interstitial O in a stack of monoclinic HfO2(001) between TiN(111) electrodes, 7.2 Å from the electrode's outer plane at interface 1, in the monoclinic HfO2, 6.3×10¹³ per cm²
functional: HSE
remark: one site in one model; the defect moves or rebonds away from this site
number of electrons transferred from the defect to the electrode (Bader): -0.41
shortest bond distance from the O atom, to a neighboring Hf: 2.06 Å
Bader charge on O: -1.37 e